We ran optB88-vdW on an atomically thin sheet of Ge2SSe and found that its E_vac − E_VBM is 4.89 eV.

When Si9Sn in R3m is calculated with AM05, the calculated band gap Eg is 0.00 eV.

We ran r2SCAN+D3(BJ) on Al2Cu in I4/mmm (under uniaxial strain of +2% in the [100] direction) and found that its density of electronic states g(E) within roughly 0.2 eV on either side of the Fermi level is 0.357 states/eV per atom.

We ran rVV10 on Al2B4N5P in Cm and found that its V/N is 12.4 Å³/atom.

We ran GLLB-SC on MgZrO3 (magnesium zirconate) in Cm (-1.2% (001) biaxial strain) and found that its directional harmonic mean hole mass ⟨1/mh*⟩⁻¹ is 1.683 mₑ.

When Al4CoNi3 in P4/mmm (+0.75% (001) biaxial strain) is calculated with DFT (PBEsol), the cell parameter a is 4.069 Å, the cell length c is 5.646 Å, the ρ_calc is 6.091 g/cm³, the mean nearest-neighbour (NN) spacing is 2.473 Å, the shortest Co–X distance (X in the first shell) is 2.470 Å and the longest Co bond length in the first coordination shell is 2.470 Å.

When O13Ta6 in C2/m is calculated with DFT (PBE), the cell parameter a is 12.29 Å, the unit-cell edge length b is 4.063 Å, the cell length c is 10.63 Å, the ρ_calc is 8.222 g/cm³, the mean nearest-neighbour (NN) spacing is 1.938 Å and the β angle of the conventional unit cell is 100.0 °.

We ran DFT (LDA) on CdInO4Sc in R3m (remark: without LO-TO splitting) and found that its highest phonon wavenumber at q = 0 (without LO–TO splitting) is 596 cm⁻¹.

When GeO8SiSn2 in Cmmm (-3% strain along the [010] axis, no transverse cell relaxation) is calculated with DFT (PBEsol), the calculated direct gap Eg,dir is 1.648 eV.

When high-temperature tetragonal niobium oxyphosphate (-3% (001) biaxial strain) is calculated with RPBE (remark: without LO-TO splitting), the highest phonon wavenumber at q = 0 (without LO–TO splitting) is 1186 cm⁻¹.

We ran DFT (PBEsol) on GaInO6Zn3 in R3m (under uniaxial strain of +2.4% in the [1-100] direction) and found that its V/N is 11.8 Å³/atom.

We ran DFT (LDA) on beta-zirconium nitride iodide (-0.5% (0001) biaxial strain) and found that its calculated band gap Eg is 0.57 eV.